Compound	Case	Method	Length of the defect's N-Zr bond [Å]
C-type Sc2O3	N_O-Zr_Sc associate, charge state 0, C1 symmetry	HSE06 at r²SCAN's lattice	2.016